Crystal & Symmetry & Case & Theory & Result \\
\hline
AlB2P3 & Cmc21 & Hg substituting for Al, 1 in 12 & HSE06 & calculated largest Eg near the Fermi energy 1.337 eV; calculated gap between the highest occupied and lowest unoccupied levels 0.000 eV; largest atomic spin magnetic moment 0.075 μ_B \\
BAlNP & R3m & (11-20) surface, 7.9 Å film & HSE06@PBE & calculated Eg^dir 2.176 eV \\
α-CdSO4 & Pmn21 & - & LDA & calculated electronic band gap 2.84 eV \\
WMoGeSi3 & P4mm & neutral Si-on-Ge antisite, 24-atom cell & PBE & DOS near EF (about ±0.4 eV) 0.142 states/eV per atom \\